Computed values

1. Y₂HfP₃ [I4/mmm]: PBEsol minimum optical phonon frequency ω_min at the Γ point (imaginary modes negative) 88.28 cm⁻¹, 300 K lattice-scattering resistivity in the basal plane 22.54 μΩ-cm, phonon-limited resistivity along the c axis at 300 K 16.15 μΩ-cm, e-ph coupling constant 0.323, electron mean free path at 300 K 10.72 nm
2. HfVAl [P4/nmm]: PET-OMat-S (machine-learned potential) minimum optical phonon frequency ω_min at the Γ point (imaginary modes negative) 89.54 cm⁻¹
3. BaPdGe₃ [I4mm]: optB88-vdW minimum optical phonon frequency ω_min at the Γ point (imaginary modes negative) 87.41 cm⁻¹
4. monoclinic Lu2O3 [C2/m]: r2SCAN minimum optical phonon frequency ω_min at the Γ point (imaginary modes negative) 65.81 cm⁻¹
5. Zr2RuSi2 [Immm], +1% uniaxial strain along [001]: r2SCAN minimum optical phonon frequency ω_min at the Γ point (imaginary modes negative) 146.2 cm⁻¹
6. CdZn₃Hg₂S₅Se [Cm], (001)-plane biaxial strain: +3.6%, cell clamped out of plane: HSE06 minimum optical phonon frequency ω_min at the Γ point (imaginary modes negative) 24.06 cm⁻¹
7. monoclinic ZnWO₄, +2% [010] uniaxial strain, lateral dimensions fixed: MACE-MPA-0+D3(BJ) (machine-learned potential) minimum optical phonon frequency ω_min at the Γ point (imaginary modes negative) 94.81 cm⁻¹
8. In3NbTe2 [I4/mmm], on the lattice of In3SbTe2: PBEsol minimum optical phonon frequency ω_min at the Γ point (imaginary modes negative) -66.43 cm⁻¹